DFT results

Co1 Ge1 Ir1 Si1 (P2_1), (001) face, 4.8 Å thick film
functional: r2SCAN
remark: doubtful: it includes the strain energy of another functional's geometry
surface energy: 1.24 J/m2

wurtzite CdTe (P6_3mc), (11-20) face, 6.9 Å thick film
functional: LDA
remark: doubtful: it includes the strain energy of another functional's geometry
surface energy: 0.32 J/m2

Mo2 Ta1 (Fmmm), (100) face, 6.3 Å thick film
functional: PET-OMat-S (machine-learned potential)
surface energy: 3.17 J/m2

Pb2STe (R-3m), (11-20) surface, 6.5 Å film
functional: LDA
remark: doubtful: it includes the strain energy of another functional's geometry
surface energy: 0.67 J/m2

Mg2 O4 Sn1 (Pbam), (100) face, 5.2 Å thick film
functional: rigid-ion Morse (force field)
surface energy: 1.66 J/m2

InGaSb2 (Cm), (010) surface, 11.4 Å film
functional: r2SCAN
surface energy: 0.32 J/m2

Hf1 O4 Ti1 (Pc), (010) face, 4.7 Å thick film
functional: SevenNet-l3i5 (machine-learned potential)
surface energy: 0.86 J/m2

Nb1 P1 (P-6m2), (11-20) face, 6.6 Å thick film
functional: LDA
remark: doubtful: it includes the strain energy of another functional's geometry
surface energy: 2.70 J/m2

TiO (P-62m), (10-10) surface, 15.6 Å film
functional: PET-OMat-S (machine-learned potential)
surface energy: 1.53 J/m2

B2 Co1 Fe1 (Pmc2_1), (010) face, 3.9 Å thick film
functional: PBEsol
surface energy: 3.34 J/m2

zinc-blende CdSe (F-43m), (110) surface, 4.4 Å film
functional: PET-OMat-S+D3(BJ) (machine-learned potential)
surface energy: 0.39 J/m2

As3 Ga5 Sb2 (Cm), (010) face, 8.4 Å thick film
functional: PBE
surface energy: 0.48 J/m2